Calculated properties

Within HSE, the (110) surface of Zr4ZnIn in C2/m (7.2 Å film) is found to have an electron work function of 3.9 eV.

A (10-10) film of SnAgLu (~8 Å thick, outermost Ag replaced by Cu) was studied in HSE, where its electron work function equals 4.5 eV.

Within r²SCAN+rVV10, Ni at the Pd position (10-fold site) in a sheet of SnPd5Se2 (substitution level 1/20) is found to have an electron work function of 5.0 eV.

The (110) facet of GaTi3C in C2/m (film thickness 5.9 Å) was studied in GGA-PBEsol, where its electron work function equals 3.2 eV.

The (110) facet of ZnNiY2 in P4/mmm (film thickness 12.1 Å) was studied in DFT-LDA, where its electron work function equals 3.6 eV.

Within HSE, the (10-10) surface of YHfCoAs2 in P63mc (10.4 Å film) (remark: doubtful) is found to have an electron work function of 3.5 eV.

Within SG4, a (100) film of BaPdSn3 (about 10 Å thick) is found to have an electron work function of 3.7 eV.

The (110) facet of Heusler AlNi2Sc (film thickness 8.5 Å) was studied in mBEEF, where its electron work function equals 4.0 eV.